DFT results

Task: estimate the GGA-PBE result for KCrCl3 (#62).
Answer: net magnetic moment μ 0.0 μB per atom

Task: estimate the r2SCAN meta-GGA result for Nd2ZnO4 (#119) (remark: 4f moments left out).
Answer: net magnetic moment μ 0.0 μB per atom

Q: What does r2SCAN+U give for Mn2Al2O7 (#12) (remark: the magnetic order is undecided)?
A: The net magnetic moment μ is 0.5 μB per atom.

Q: What does HSE06 hybrid DFT give for KWF7 (#160)?
A: The net magnetic moment μ is 0.0 μB per atom.

Task: estimate the r2SCAN meta-GGA result for CsCoFeO4 (P312).
Answer: net magnetic moment μ 0.0 μB per atom

Task: estimate the r2SCAN meta-GGA result for TaSCl (#160).
Answer: net magnetic moment μ 0.0 μB per atom

Q: What does r2SCAN+rVV10 give for K2NiPt2S4 (#69)?
A: The net magnetic moment μ is 0.0 μB per atom.

Task: estimate the r2SCAN meta-GGA result for VCr4Al2C3 (#166).
Answer: net magnetic moment μ 0.5 μB per atom

Q: What does r2SCAN+U+rVV10 give for NaFe2Cl7 (C2/c)?
A: The net magnetic moment μ is 0.0 μB per atom.

Q: What does r2SCAN meta-GGA give for NaNbO3 (Pnma)?
A: The net magnetic moment μ is 0.0 μB per atom.

Q: What does r2SCAN+U give for FeGaN2F6 (#46)?
A: The net magnetic moment μ is 0.0 μB per atom.

Task: estimate the r2SCAN meta-GGA result for MnAcO3 (Pm-3m).
Answer: net magnetic moment μ 0.8 μB per atom

Q: What does r2SCAN+rVV10 give for KScSn2S6 (C2/m)?
A: The net magnetic moment μ is 0.0 μB per atom.

Q: What does r2SCAN meta-GGA give for SrRhO3 (#62)?
A: The net magnetic moment μ is 0.2 μB per atom.

Q: What does GGA-PBE give for Ta4Nb2Si2B (#38)?
A: The net magnetic moment μ is 0.0 μB per atom.

Task: estimate the HSE06 hybrid DFT result for RbMnCl4 (R-3).
Answer: net magnetic moment μ 0.7 μB per atom

Task: estimate the r2SCAN+U result for Na3Cr4O12 (#146).
Answer: net magnetic moment μ 0.2 μB per atom

Task: estimate the r2SCAN meta-GGA result for Cs2Pb2Te3 (I213).
Answer: net magnetic moment μ 0.0 μB per atom

Task: estimate the r2SCAN meta-GGA result for Pd2AlSi2 (#139).
Answer: net magnetic moment μ 0.0 μB per atom

Q: What does r2SCAN meta-GGA give for RuOF3 (#9)?
A: The net magnetic moment μ is 0.0 μB per atom.

Task: estimate the r2SCAN+rVV10 result for RhSbAs (#31).
Answer: net magnetic moment μ 0.0 μB per atom

Task: estimate the r2SCAN+U+rVV10 result for Cs2AuCrCl6 (#225).
Answer: net magnetic moment μ 0.0 μB per atom

Q: What does r2SCAN+rVV10 give for Ba3GeSe (#63)?
A: The net magnetic moment μ is 0.0 μB per atom.

Task: estimate the r2SCAN+U result for NaCoCrF6 (R3).
Answer: net magnetic moment μ 0.7 μB per atom

Task: estimate the r2SCAN+U result for MnThF6 (#225) (remark: the magnetic order is undecided).
Answer: net magnetic moment μ 0.6 μB per atom

Q: What does r2SCAN meta-GGA give for tetragonal TaRu?
A: The net magnetic moment μ is 0.0 μB per atom.

Task: estimate the r2SCAN meta-GGA result for MnP-type PtGe.
Answer: net magnetic moment μ 0.0 μB per atom

Q: What does r2SCAN+rVV10 give for Ba3H4Cl (#162)?
A: The net magnetic moment μ is 0.0 μB per atom.

Task: estimate the GGA-PBE result for Zr2N2Te (#164).
Answer: net magnetic moment μ 0.0 μB per atom

Task: estimate the r2SCAN meta-GGA result for Tl2Cd2Te3 (#115).
Answer: net magnetic moment μ 0.0 μB per atom

Task: estimate the r2SCAN+U result for CrRuCl6 (P2/c) (remark: the magnetic order is undecided).
Answer: net magnetic moment μ 0.0 μB per atom

Task: estimate the r2SCAN+rVV10 result for AgCrS2 (#227).
Answer: net magnetic moment μ 0.8 μB per atom